Simulation summary

When GeO$_{8}$SiSn$_{2}$ (space group Immm) is calculated with HSE06 hybrid DFT (remark: doubtful: it includes the strain energy of another functional's geometry), the enthalpy of mixing ΔH$_{mix}$ from the Cmmm end members SnSiO$_{4}$ and SnGeO$_{4}$ is 4.028 meV atom⁻¹.